Li2CrSi4O10 (space group P-1) / r2SCAN+U+rVV10 / calculated E_g (direct): 3.16 eV
CoSnF7 (space group P4_2/mmc) / r2SCAN+U+rVV10 / volume: 15.9 Å3/atom